First-principles data

crystal & system & theory & remark & result \\
\hline
amorphous In-Ga-O with In:Ga = 1:1 & O atom (neighbours Ga at 1.96 Å (which has 5 O), In at 2.03 Å (4 O), In at 2.16 Å (5 O); 2.79 Å from the defect) at an O vacancy holding one H (charge +1; as H on metal; the missing O was bonded to 1 In and 2 Ga; nearest metals Ga at 1.9 Å, Ga at 1.9 Å, In at 2.4 Å, In at 3.4 Å and Ga at 3.5 Å) & r²SCAN ΔSCF & not checked against measurements; a learned potential made the glass; without the cell's charged background, about 0.2 eV higher per unit of positive charge & core-level O 1s binding-energy shift (relative to its element's mean in the defect-free film) 0.13 eV \\
Si(111):H with a single H on every topmost Si atom & O atom (in C2H2F3O2; bonded to H and C) of reacted CF3COOH (turned into C2H2F3O2 (with H from the slab, on Si)), coverage 0.87 per nm² & HSE06 ΔSCF on r²SCAN+rVV10 geometries & not checked against measurements; other products may be lower & core-level O 1s binding-energy shift (relative to O bonded to H and C in gaseous CF3COOH) -3.15 eV \\
amorphous HfO$_2$ capacitor with TiN(001) electrodes & O atom (bonded to 2 Hf at 1.92 to 2.01 Å with an angle of 130°; 2.6 Å from the defect's centre; 4.2 Å into the amorphous HfO2 from the electrode's outer plane) at F on O's site (2.0 Å into the amorphous HfO2 from the electrode's outer plane) in a stack & PBEsol ΔSCF on r²SCAN geometries & atoms' shifts narrowly missed their lab check; one small model of the interface; the stack has a lower, rebuilt form; the shift's zero is unsure by a few tenths of an eV & core-level O 1s binding-energy shift (relative to the mean line 3 to 5.5 Å from the metal in the amorphous HfO2 without the defect) -0.46 eV; initial-state part of the O 1s shift (relative to the mean line 3 to 5.5 Å from the metal in the amorphous HfO2 without the defect) -0.58 eV; final-state (screening) part of the O 1s shift (relative to the mean line 3 to 5.5 Å from the metal in the amorphous HfO2 without the defect) 0.12 eV \\
hydroxyl-covered hexagonal La$_2$O$_3$(0001) bearing 10.0 OH groups per square nanometer & O atom (in C2H3O2; bonded to C, and to La of the surface; accepting an H bond from O) of the adsorbed product of the step OH* + AcOH → OAc* + H2O, coverage 0.83 per nm² & HSE06 ΔSCF on r²SCAN+rVV10 geometries & its lab check passed, but had no case like this; one of several forms of this termination; the surface is metastable, as it has a lower form; the substrate's O line converged slowly; the product may have lower forms; a little less sure, as it converged slowly & core-level O 1s binding-energy shift (relative to the substrate's own line) 3.70 eV \\
amorphous In-Zn-O with In:Zn = 2:1 & hydroxyl's O at interstitial H (charge -1; with two electrons trapped on metals) & LAK ΔSCF on r²SCAN geometries & a learned potential made the glass; without the cell's charged background, about 0.2 eV higher per unit of positive charge; most sites may ionize in a larger cell; some sites aren't minima in HSE06; most sites include a lasting rearrangement of the glass; most sites are probably less stable than at charge +1 & core-level O 1s binding-energy shift (relative to its element's mean in the defect-free film, mean over 33 sites) 1.24 eV; core-level O 1s binding-energy shift (relative to its element's mean in the defect-free film, lowest of 33 sites) 0.54 eV; core-level O 1s binding-energy shift (relative to its element's mean in the defect-free film, highest of 33 sites) 1.95 eV; core-level O 1s binding-energy shift (relative to its element's mean in the defect-free film, mean over the 6 sites where it's bonded to 2 In) 1.14 eV; core-level O 1s binding-energy shift (relative to its element's mean in the defect-free film, mean over the 7 sites where it's bonded to 2 In and 1 Zn) 1.46 eV; core-level O 1s binding-energy shift (relative to its element's mean in the defect-free film, mean over the 6 sites where it's bonded to 3 In) 1.19 eV \\
amorphous SiO2 on amorphous InGaZnO4 & O atom (bonded to 1 Ga at 1.82 Å and 2 Zn at 2.00 to 2.05 Å; 2.6 Å from the defect's centre; 6.8 Å into the amorphous InGaZnO4 from the interface) at W on Ga's site with added H (charge +3; spin moment 1 μB; 6.8 Å into the amorphous InGaZnO4 from the interface) in a stack & r²SCAN ΔSCF on HSE06 geometries & atoms' shifts narrowly missed their lab check; one small model of the interface; the mean of any spin-split line; includes a wider rearrangement of the stack; an unsure alignment & core-level O 1s binding-energy shift (relative to the same atom without the defect) 0.70 eV \\
Al2O3 on Ga-terminated GaAs(001) & O atom (bonded to 1 Al at 1.81 Å and 2 Ga at 1.91 Å; 1.9 Å from the defect's centre; 0.3 Å into the amorphous Al2O3 from the interface) at a Ga dangling bond (backed by two As and one O) (charge 0; spin moment 1 μB; 0.5 Å into the GaAs from the interface) in a stack & PBEsol ΔSCF on HSE06 geometries & atoms' shifts narrowly missed their lab check; one small model of the interface; the mean of any spin-split line & core-level O 1s binding-energy shift (relative to the same atom without the defect) -0.19 eV \\
amorphous In-Zn-O with In:Zn = 1:2 & O atom (neighbours Zn at 1.92 Å (which has 4 O), Zn at 1.97 Å (4 O), Zn at 1.99 Å (4 O), In at 2.22 Å (6 O); 3.55 Å from the defect) at an O vacancy (charge 0; the missing O was bonded to 4 Zn; nearest metals Zn at 1.6 Å, Zn at 1.7 Å, Zn at 1.8 Å, Zn at 2.4 Å and Zn at 3.4 Å) & HSE06 ΔSCF on r²SCAN geometries & not checked against measurements; a learned potential made the glass & core-level O 1s binding-energy shift (relative to its element's mean in the defect-free film) 0.14 eV \\